Simulation summary

Formula  Symmetry  System  Theory  Remark  Highest stable charge state q_max [e]  Minimum stable charge [e]
rhombohedral LaAlO3  R-3c  N on O's site next to interstitial H  HSE06  shallow levels aren't counted  5  -2